DFT results

## one calcium atom on free-standing monolayer 1H-WSe<sub>2</sub> with oxygen in place of one selenium of the upper face
RPBE on r2SCAN+rVV10 geometries results
remark: not checked against measurements; assumes that the spin changes freely
penetration barrier from above, relative to the landing site: 4.49 eV
permeation barrier through the sheet from the lower side, relative to the adsorption site where the atom lands: 3.65 eV

## (-111)-oriented monoclinic HfO<sub>2</sub> after surface hydroxylation (2.3 × 10¹⁴ terminal and 2.3 × 10¹⁴ bridging OH groups/cm²), O atom (bonded to C, and to Hf of the surface) of intact adsorbed HCHO, coverage 0.76 per nm²
r2SCAN on r2SCAN+rVV10 geometries results
remark: a bond of the surface opens
Q<sub>Bader</sub> of O (ground state): -1.25 e
final-state Bader charge of O, including the core-hole charge: -0.71 e
change in adsorbate Bader electron population from the ground state to the core-hole state (overestimates electron transfer): 0.35